DFT results

cubic Fr2NaMoCl6 (#225)
functional: r2SCAN+U+rVV10
molecular-field ordering temperature: 3.5 K
θCW: -11 K
total magnon bandwidth W_mag: 1.2 meV
maximum magnon velocity: 0.97 km s⁻¹

monoclinic Ca2NiIrO6 (#12), 193Ir Mössbauer spectrum
functional: r²SCAN
Ir isomer shift δ (vs. Ir metal): 0.76 mm/s

tetragonal Ta3Ru5B2 (#127)
functional: r²SCAN
minimum Ru–B interatomic distance: 2.18 Å
minimum Ta–Ru interatomic distance: 2.62 Å
minimum Ta–B interatomic distance: 2.69 Å

tetragonal Cr4CoIr3 (#139)
functional: r²SCAN
chromium 3d occupation number per atom: 5.0
centre of gravity of the occupied Cr 3d states with respect to the Fermi energy: -2.02 eV
cobalt 3d occupation number per atom: 7.8
centre of gravity of the occupied Co 3d states with respect to the Fermi energy: -1.91 eV
iridium 5d occupation number per atom: 7.9
centre of gravity of the occupied Ir 5d states with respect to the Fermi energy: -3.34 eV

tetragonal EuNi2As2 (#139)
functional: r2SCAN+U
average spin moment per Eu atom including induced moments: 7.02 μB

Hf2Mo (I4/mmm)
functional: r²SCAN
minimum Hf–Mo interatomic distance: 2.84 Å

tetragonal AgCuIn2S4 (#82)
functional: r²SCAN
electron mass m* in the basal (ab) plane: 0.12 mₑ
electron effective mass along the c axis: 0.11 mₑ

tetragonal MgRh4B4 (#137)
functional: r²SCAN
interband ε2 at 0.5 eV: 34
interband ε2 at 0.75 eV: 37
interband ε2 at 1 eV: 29
interband ε2 at 1.25 eV: 23
interband ε2 at 1.5 eV: 20
interband ε2 at 2 eV: 22

C20H22N4O6S2 (P-1)
functional: r2SCAN+rVV10
second-order elastic constant C11: 33.2 GPa
second-order elastic constant C12: 11.2 GPa
second-order elastic constant C13: 16.9 GPa
second-order elastic constant C22: 18.8 GPa
second-order elastic constant C23: 8.7 GPa
second-order elastic constant C33: 28.5 GPa

tetragonal Ag5(PO4)Te (#129)
functional: r²SCAN
second-order elastic constant C11: 80.1 GPa
second-order elastic constant C12: 61.8 GPa
second-order elastic constant C13: 57.8 GPa
second-order elastic constant C33: 84.6 GPa
second-order elastic constant C44: 27.6 GPa
second-order elastic constant C66: 29.1 GPa

monoclinic Nd7S6Cl9 (#13)
functional: r2SCAN+rVV10
remark: 4f levels left out
distance to the convex hull: 27 meV per atom
crystallographic density Dx: 4.51 g/cm3

cubic PtAsTe (#198)
functional: r²SCAN
second-order elastic constant C11: 191 GPa
second-order elastic constant C12: 76.3 GPa
second-order elastic constant C44: 40.4 GPa

triclinic CH4O7P2Pu (#2)
functional: r2SCAN+rVV10
second-order elastic constant C45: 7.1 GPa
second-order elastic constant C46: -4.1 GPa
second-order elastic constant C56: -4.7 GPa

rhombohedral Ta2O3(SeO4)2 (#166)
functional: r2SCAN+rVV10
electron band mass: 0.77 mₑ

tetragonal CaAcCr2O8 (#119)
functional: r2SCAN+U shifted to the HSE06 gap
real part of the refractive index at 589 nm with the electric field perpendicular to c: 0.39
RI at 589 nm (along c): 1.29

monoclinic SRO (#8), 99Ru Mössbauer spectrum
functional: r²SCAN
mean isomer shift δ with respect to metallic ruthenium: -0.24 mm/s